At the GGA-PBEsol level, Sc5Al2N7 (R-3m) shows a bulk elastic modulus of 223 GPa.